Computed values

Formula; Symmetry; Theory; Volume per atom [Å³ per atom]
DyNiSi₂; Cmcm; r²SCAN; 16.0